{"formula": "Mn2Sb2Te5", "sg": "P-3m1", "case": "spins alternating (10-11) planes", "xc": "LDA", "net magnetic moment μ [Bohr magnetons per atom]": 0.0}
{"formula": "VMoSe3S", "sg": "P3m1", "case": "on the lattice of WMoSe3S", "xc": "HSE06+D3(BJ)-ATM", "net magnetic moment μ [Bohr magnetons per atom]": 0.2}
{"formula": "GaAl₃N₄", "sg": "P3m1", "case": "-1.5% biaxial strain in the (0001) plane", "xc": "GGA-PBEsol", "a [Å]": 3.083, "unit-cell edge length c [Å]": 10.16, "mass density [g/cm3]": 4.103, "nearest-neighbor distance averaged over all atoms [Å]": 1.887, "shortest N nearest-neighbour distance [Å]": 1.880, "distance from N to its farthest first-shell neighbor [Å]": 1.957}
{"formula": "Ta₄Nb₄As₃P₅", "sg": "Pm", "case": "+1.6% uniaxial strain along [100]", "xc": "GGA-PBE", "mean density of states in a window of roughly ±0.4 eV centred on EF [states/eV per atom]": 0.240, "energy relative to the unstrained structure [meV atom⁻¹]": 2.989, "applied uniaxial stress (σ > 0 for tension) [GPa]": 3.689}
{"formula": "WMo₄As₄P", "sg": "Cm", "case": "+0.8% biaxial strain in the (001) plane", "xc": "LDA", "V/N [A^3/atom]": 16}
{"formula": "BaTiO₃", "sg": "Pm3̄m", "case": "on the lattice of PbTiO3", "experimental value": "unstrained BaTiO3 (Pm-3m): band gap = 3.41 eV (thermal gap from high-temperature equilibrium conductivity (above 600 C), conductivity minimum vs PO2)", "xc": "HSE", "calculated band-gap energy [eV]": 3.2}
{"formula": "4H-SiC", "sg": "P63mc", "experimental value": "SiC (3C, F-43m): smallest direct gap = 6.0 eV (298 K)", "xc": "GGA-PBEsol", "calculated smallest valence-to-conduction band gap at the same k-point [eV]": 3.236}
{"formula": "LaAgNi", "sg": "P6̄m2", "xc": "r²SCAN", "mean density of states in a window of roughly ±0.2 eV centred on EF [states/eV per atom]": 0.663, "average band velocity magnitude at EF [10⁵ m/s]": 3.748}